DFT results

Formula & System & Theory & Remark & Core-level In 3d5/2 binding-energy shift (relative to the substrate's own line) [eV] \\
\hline
clean (110) surface of InP & surface In atom (bonded to 3 P, and to F of the adsorbate; 0.4 Å below the adsorbate-free surface's top heavy atom; one of 2 alike) beside reacted SF6 (split into F3S (with no bond to the surface), 2 × F (on In) and F (on P)), at a coverage of 0.68/nm² & HSE06 ΔSCF on r²SCAN+rVV10 geometries & its lab check passed, but had no case like this; other products may be lower & 0.21 \\